First-principles data

| Compound | System | Theory | Remark | ¹⁷O QCC (C_Q) [MHz] | Electric field gradient asymmetry parameter |
|---|---|---|---|---|---|
| amorphous InGaZnO4 (cooled at 3 K/ps) | O atom (bonded to 2 In and 1 Zn at 1.94 to 2.10 Å) (the higher in coupling of 2 such), defect-free, quenched sample 3 | DFT (r2SCAN) | such values missed their lab check; a learned potential made the glass | 5.79 | 0.47 |